Calculated properties

| formula | space group | case | theory | remark | result | observed |
|---|---|---|---|---|---|---|
| LiRuSb$_{2}$O$_{6}$ | R3 | - | PBEsol+DMFT | - | largest local d moment surviving at long times in the paramagnet 0.718 μ_B; largest instantaneous d-shell moment m$_{inst}$ 1.407 μ_B; quasiparticle mass enhancement 1/Z 2.214 | - |
| Sc2NbSiO7 | Cm | - | HLE17 | doubtful: a missing or small moment may come from starting with too little spin, or none | electronic density of states near the Fermi level (within about 0.4 eV) 0.386 states/eV per atom | - |
| AuYTe$_{2}$ | R3m | - | LDA (VWN) | - | electronic density of states near the Fermi level (within about 0.2 eV) 0.556 states/eV per atom; average Fermi velocity 1.530 10⁵ m/s | - |
| Y$_{2}$In$_{2}$GaN$_{5}$ | R$\bar{3}$m | under biaxial strain of -2.25% in the (10$\bar{1}$0) plane, other dimensions fixed | r2SCANh | - | calculated min. direct gap 2.805 eV; strain energy E$_{s}$ 18.80 meV atom⁻¹; mean in-plane normal stress in the tension-positive convention -11.20 GPa | - |
| L21 MnCo$_{2}$Al | - | - | r2SCAN+rVV10 | - | total magnetic moment per atom 1.03 μB per atom | saturation moment per atom 1 μB |
| Ir$_{2}$CdAl | P4/mmm | in the Ir$_{2}$ZnAl lattice | PBEsol | - | electronic density of states near the Fermi level (within about 0.2 eV) 0.276 states/eV per atom | - |
| AlAsSiS | P3m1 | - | MACE-MPA-0+D3(BJ) (machine-learned potential) | - | Voigt–Reuss–Hill shear modulus 19.03 GPa; VRH-averaged elastic modulus E 49.00 GPa; C11 122.3 GPa; C12 41.14 GPa; C13 15.37 GPa; C33 33.79 GPa | - |
| TaAg$_{2}$Cu$_{3}$ | P4mm | - | MACE-MPA-0 (machine-learned potential) | - | frequency of the lowest Γ-point optical mode (negative values denote imaginary frequencies) 59.16 cm^-1 | - |